Compound  Symmetry  Theory  ħω_p [eV]  Root-mean-square Fermi velocity [×10⁵ m/s]  ρ_0λ product [×10⁻¹⁶ Ω m²]  Lowest Drude plasma frequency [eV]  Maximum plasma frequency [eV]  Figure of merit ρλ along the optimal transport axis [×10⁻¹⁶ Ω m²]
GaLa₈Ge₂  C2/m, No. 12  r²SCAN  2.05  2.40  30.2  1.83  2.21  26.7
Zn₃Ag₄Sr₂  Fmmm, No. 69  r²SCAN  4.75  6.29  15.3  4.52  5.14  13.8